First-principles data

[DD-RSH-CAM] 2H-MoTe2 [P63/mmc], interstitial Ag: nearest-neighbor Ag-Te distance (charge state +1) = 2.83 Å, nearest-neighbor Ag-Te distance (charge state 0) = 2.83 Å
[DD-RSH-CAM] Mg3CdTe4 [P-43m], Ag on Cd's site, an ordered alloy (remark: this charge state isn't settled): nearest-neighbor Ag-Te distance (charge state +2) = 2.65 Å, silver displacement from the lattice site in the +2 charge state = 1.02 Å, nearest-neighbor Ag-Te distance (charge state 0) = 2.80 Å, silver displacement from the lattice site in the 0 charge state = 0.06 Å, nearest-neighbor Ag-Te distance (charge state -1) = 2.83 Å, silver displacement from the lattice site in the -1 charge state = 0.01 Å
[DD-RSH-CAM] BiSbTe3 [P2/m], interstitial Ag, an ordered alloy: nearest-neighbor Ag-Te distance (charge state +1) = 2.97 Å